{"formula": "the reaction Ta(CH3)3Cl2* → Ta(CH3)2Cl2* + CH3* on Al-terminated Al3Ta(110) precovered with 3.6 CH3CH(CH2)CH3 per nm²", "case": "1.4 nm² cell", "xc": "harmonic transition-state theory on RPBE//rev-vdW-DF2", "remark": "may be too fast, as any rise to the separated fragments isn't counted; DFT didn't follow the whole path", "log10(s_r) at 300 °C, with s_r the reactive sticking coefficient without blocking by the layer": -27.8}
{"formula": "the aqueous cleavage of the Si-N bond of Si(NH2)2(OH)-NHSiH3 (a cluster model of silicon nitride) by H3PO4", "case": "no further explicit waters, etchant at 1 mol/L, associative path", "xc": "ωB97M-V/C-PCM//B3LYP-D4", "remark": "this method missed its lab check; the change with temperature is unreliable; probably overstates the barrier, as another protonated group would leave first; ωB97M-V's Si-N barriers are far below those from measured etch rates", "decadic logarithm of the Eyring–Polanyi rate per bond in s⁻¹ at 80 °C with etchant at 1 mol dm⁻³": 7.7, "decadic logarithm of the Eyring–Polanyi rate per bond in s⁻¹ at 160 °C with etchant at 1 mol dm⁻³": 8.8}
{"formula": "Al", "sg": "Fm3̄m, cubic", "case": "point defect Arᵢ, lowest-energy site, kick-out configuration with Ar on the Al site, Ar coordinated by 15 Al, host Al displaced from lattice sites, Ar referenced to Ar gas", "xc": "DFT-r2SCAN", "remark": "not checked against measurements; the small cell strains the interstitial, raising its energy", "solution energy without ZPE correction [eV]": 8.39, "dissolution energy including zero-point vibrational energy [eV]": 8.43}
{"formula": "dried amorphous SiO₂ substrate with exposed, strained silicon sites and 1.4 × 10¹⁴ free OH groups per cm²", "case": "intact adsorbed SiH2(NEt2)2, 0.69 nm⁻² coverage", "xc": "r2SCAN on r2SCAN+rVV10 geometries", "remark": "one small patch, and a learned potential made the glass; the surface is metastable, as it has a lower form; at best metastable, as a reacted form is lower", "vacuum-level shift upon adsorption (vs. the adsorbate-free surface) [eV]": -1.26}
{"formula": "a-Al₂O₃ on a-InGaZn₄O₇", "case": "added S atom (bonded to 2 Zn at 2.24 to 2.26 Å, 1 Al at 2.29 Å and 1 Ga at 2.31 Å; 0.1 Å into the amorphous Al2O3 from the interface) at an O vacancy with added S (charge 0; 0.1 Å into the amorphous Al2O3 from the interface) in a stack", "xc": "DFT-HSE06", "remark": "one small model of the interface; includes a wider rearrangement of the stack", "IAO-derived net atomic charge q(S) in the ground state [e]": -0.65}
{"formula": "amorphous SiO2 on amorphous InGaZnO4 (model 2)", "case": "O vacancy with added N (charge -1; 1.7 Å into the amorphous SiO2 from the interface; nearest its centre are N at 0.0 Å, Si at 1.7 Å and Si at 1.7 Å) in a stack", "xc": "PBEsol on HSE06 geometries", "remark": "atoms' shifts narrowly missed their lab check; one small model of the interface", "defect-induced Si 2p core-level binding energy shift (initial-state approximation, single atom at 1.7 Å from the defect centre, lower-valued of 2 groups there) [eV]": -0.84, "defect-induced chemical shift of the silicon 2p binding energy (initial state, one atom, higher-valued of 2 environments at 1.7 Å from the defect centre) [eV]": -0.13, "initial-state In 3d BE with the defect minus that without it, for one atom 2.1 Å from the defect center [eV]": -0.26, "initial-state O 1s BE with the defect minus that without it, for one atom 2.5 Å from the defect center [eV]": -0.75, "defect-induced O 1s core-level binding energy shift (initial-state approximation, single atom at 2.7 Å from the defect centre, 3rd highest in value of 3 groups there) [eV]": -0.56, "defect-induced O 1s BE shift without final-state effects (one atom 2.7 Å from the defect center, 2nd highest signed value of the 3 site types there) [eV]": -0.18}
{"formula": "the reaction NH3* → NH2* + H* on Mo(321) precovered with 1.2 C6H6 per nm²", "case": "1.67 nm² cell", "xc": "r2SCAN+rVV10//rev-vdW-DF2", "remark": "not checked against measurements", "reaction energy relative to isolated adsorbed species, without coadsorbate interactions [eV]": -1.59}
{"formula": "bare Pt(111)", "case": "ordered monolayer of the phosphonic acid C6H7O3P (R-PO(OH)2 → RPO3H* + ½ H2, R = phenyl), 3.75 molecules per nm², 1 per cell", "xc": "r2SCAN+rVV10 on rev-vdW-DF2 geometries", "remark": "not checked against measurements", "per-molecule reaction energy ΔE_r (from the uncoated surface and gaseous reactant, ΔE_r < 0 favorable) [eV]": -1.37, "WF of the uncoated surface [eV]": 5.85}
{"formula": "B diffusion along the coherent interface of W(001) with TiN(001)", "case": "1:1 coincidence cell, rotation angle 0°, TiN strained by 5.9% and 5.9%", "xc": "DFT-r2SCAN", "remark": "this method missed its lab check; an idealized interface", "[010] diffusion activation energy, migration plus any defect formation [eV]": 2.39, "[1̄00] diffusion activation energy, migration plus any defect formation [eV]": 2.39, "activation energy difference relative to bulk diffusion, along the easiest direction [eV]": 0.69, "activation enthalpy of s·δ·D_gb relative to volume diffusion, lowest-energy direction [eV]": -0.87}
{"formula": "bare Rh(111) substrate", "case": "ordered monolayer of the thiol C6H6S (R-SH → RS* + ½ H2, R = phenyl), molecules packed at 4.02 per nm², 2 to a cell", "xc": "rev-vdW-DF2", "remark": "a ring has leant over, and binds through its carbons", "average number of molecule–surface bonds [per molecule]": 5, "mean bond length between adsorbate C and surface Rh [Å]": 2.40, "mean bond length between adsorbate S and surface Rh [Å]": 2.41}
{"formula": "(110) face of zinc-blende ZnS covered with one H₂S per outermost zinc atom, with one in three molecules dissociated into SH and H", "case": "band of the S-H stretch of SH bonded to Zn (one mode per cell) at the reacting site before the step S-H* + HfCl4 → S-HfCl3* + HCl, computational cell 1.2 nm² in area", "xc": "rev-vdW-DF2", "remark": "not checked against measurements", "out-of-plane IR intensity per cell [km/mol]": 0.2}
{"formula": "amorphous oxide with a metal composition of In:Ga:Zn = 2:1:1", "case": "Ga atom (neighbours O at 1.82, 1.88, 1.91 and 1.94 Å; nearest metal Zn at 2.89 Å; 2.55 Å from the defect) at interstitial H (charge +1; as a hydroxyl; nearest metals In at 2.5 Å, In at 2.5 Å, Ga at 2.5 Å, Ga at 2.5 Å and In at 2.9 Å)", "xc": "HSE06 on r2SCAN geometries", "remark": "such values missed their lab check; a learned potential made the glass", "nuclear quadrupole coupling constant C_Q of ⁷¹Ga [MHz]": -22.9, "asymmetry parameter of the nuclear quadrupole interaction": 0.28}
{"formula": "heavily selenium-doped 3C-SiC (F-43m, doping concentration 1.5×10²¹ cm⁻³, 3.12% C-site substitution)", "case": "periodically doped with neutral impurities, r2SCAN cell parameters from before doping, excluding SOC", "xc": "LAK on r2SCAN geometries", "remark": "the same calculation in HSE06 missed its lab check", "theoretical shift in band-gap energy when the undoped host is given as many electrons, balanced by a uniform positive background charge [eV]": -0.103, "optical mass of the pristine host at the same free-electron density with compensating jellium [m0]": 0.414, "Drude plasma frequency of the pristine host with the same electron concentration and a uniform compensating background [eV]": 3.17}
{"formula": "an O vacancy near the interface of orthorhombic HfO2(100) on amorphous SiO2", "case": "1.8 Å into the orthorhombic HfO2 from interface 1, total charge 0, reaction: the O vacancy + H2 → 2 H on its cations", "xc": "HISS", "remark": "one path at one site in one model; an end point may not be fully relaxed; more than one step, with one saddle converged; not checked against measurements", "forward activation energy [eV]": 0.55}
{"formula": "amorphous oxide with a metal composition of In:Ga:Zn = 3:2:1", "case": "O atom (neighbours Ga at 1.84 Å (which has 4 O), Ga at 2.00 Å (5 O), Zn at 2.05 Å (4 O), Zn at 2.18 Å (5 O)), defect-free, melt-quenched sample 7, broadened by 1 eV, energy scale aligned to the experimental peak of ZnO", "xc": "r2SCAN with half a core hole", "remark": "such values missed their lab check; a learned potential made the glass", "photon energy at which the O K-edge absorption cross section first reaches 0.25 Mb [eV]": 532.67, "O K-edge absorption centroid position in the 528–548 eV window [eV]": 539.22, "location of the 1st of 2 maxima in the O K-edge absorption cross-section [eV]": 535.4, "absorption peak position E_peak at the O K edge (peak 2 of 2) [eV]": 538.5}
{"formula": "bare (110)-oriented NiAl surface", "case": "ordered monolayer of the amine C18H39N (R-NH2 → RNH2*, R = octadecyl), molecules packed at 4.33 per nm², 1 to a cell", "xc": "rev-vdW-DF2", "remark": "this kind of calculation missed its lab check; such tilts were far too large", "tail tilt angle θ from the surface normal [°]": 40}
{"formula": "BH₃ adsorbed on a (211) iridium surface already carrying 1.6 acetylacetonate groups per square nanometer", "case": "1.82 nm² cell, acac: acetylacetonate", "xc": "optB88-vdW//rev-vdW-DF2", "remark": "the same calculation in rev-vdW-DF2 missed its lab check on clean surfaces; a bond is so stretched that an adsorbate may be little more than its pieces; an adsorbed state may be short-lived; the layer has a lower arrangement that the search missed; the search may have missed a lower arrangement of the layer; the clean surface was searched harder than the layer; the clean surface's cell may differ in width", "change in adsorption energy relative to the clean surface (positive = weaker binding) [eV]": 0.31}
{"formula": "GaN", "case": "B_Ga–Gaᵢ pair, minimum-energy configuration at every charge state", "xc": "DFT-HSE06", "remark": "not checked against measurements", "minimum principal component of the elastic dipole tensor for q = 0 (positive = expansive) [eV]": 16.3, "middle principal value of the elastic dipole tensor P_ij at q = 0 (positive = expands the crystal) [eV]": 18.8, "largest eigenvalue of the defect force-dipole tensor at charge 0 (positive when the defect expands the lattice) [eV]": 23.5}
{"formula": "P-4m2 phase of InAlP₂ with cadmium substituted for 6.25% of its aluminum atoms (6.8×10²⁰ dopants per cm³)", "case": "chemically ordered alloy, periodic neutral impurities, r2SCAN lattice of the undoped host, spin-orbit coupling neglected", "xc": "HSE06 on r2SCAN geometries", "remark": "this method missed its lab check", "optical m* for p-type carriers [m0]": 0.666, "ω_p (unscreened) [eV]": 1.19}
{"formula": "Nb_5 cluster on monolayer MoSe₂", "case": "lowest-energy flat-lying configuration", "xc": "r2SCAN+rVV10", "remark": "the flat form isn't level", "shortest Nb-Nb distance in the cluster [Å]": 2.29, "shortest distance to a surface Se atom [Å]": 2.51, "net Bader charge of the cluster [e]": 2.02, "m_s of the cluster (Hirshfeld, net) [μB]": 1.0, "cluster–support adhesion energy, E_adh (gas-phase cluster fixed in the adsorbed geometry as reference, positive for binding) [eV]": 5.32}
{"formula": "amorphous oxide with a metal composition of In:Ga:Zn = 2:3:1", "case": "O atom (bonded to 2 In, 1 Ga and 1 Zn; 2.88 Å from the defect) at interstitial H (charge -1; as a hydroxyl; nearest metals Zn at 2.2 Å, In at 2.4 Å, In at 2.6 Å, In at 2.8 Å and Ga at 3.3 Å)", "xc": "DFT-r2SCAN", "remark": "such values missed their lab check; a learned potential made the glass; metals trap two of the electrons, and in HSE06 such forms are almost never as stable as charge +1; the sign means little, as η is near 1", "¹⁷O C_Q [MHz]": -2.44, "asymmetry parameter of the nuclear quadrupole interaction": 0.96}
{"formula": "free-standing (101) slab of tetragonal (P42/nmc) Hf₀.₅Zr₀.₅O₂ with 6 cation layers", "case": "indexed on a 3.6 × 3.6 × 5.2 Å cell, Hf and Zr in alternate planes, bare, doped with 1 Ta for Hf and 1 N for O per 45 Å² cell, dopants in the middle layers", "xc": "r2SCAN+rVV10", "remark": "not checked against measurements; the doped film is only metastable", "avg. effective CN of Ta": 4.5, "mean distance from Ta to its bonded neighbours [Å]": 1.965, "⟨q_Bader⟩ of Ta [e]": 2.85, "mean cation-only coordination number of N": 4, "mean distance from N to its bonded neighbours [Å]": 2.160, "⟨q_Bader⟩ of N [e]": -1.61}
{"formula": "breakup of surface-bound SiH₃Br into an adsorbed SiH₃ fragment and one bromine adatom on the scandium/silicon-terminated (010) face of ScSi (c the shortest axis, b the longest)", "xc": "rev-vdW-DF2", "remark": "the saddle has no imaginary mode on a rigid slab; it probably has a faster way to split; the saddle is mainly another motion than the bond's breaking", "Si–Br distance in the transition state, breaking bond [Å]": 2.57, "net adsorbate charge at the transition state from Bader analysis [e]": -1.22, "ΔE_ZPE‡ for the forward reaction [eV]": 0.00}
{"formula": "parallel bilayer of GaSe-type AlS on HfS2 sliding from AbC AbbA to AbC BccB stacking", "case": "site letters run upward, cations lowercase and anions uppercase, layers constrained to equal in-plane lattice constants", "xc": "rev-vdW-DF2", "remark": "not checked against measurements; this method probably binds layers somewhat too strongly", "interlayer binding energy (in AbC AbbA stacking) [meV/Å²]": 18.20, "per-cell sliding energy barrier out of AbC AbbA stacking [meV per unit cell]": 20.82, "ΔE_slide/A out of AbC AbbA stacking [meV/Å^2]": 1.865, "E_barrier for interlayer sliding out of AbC BccB stacking [meV per unit cell]": 6.31}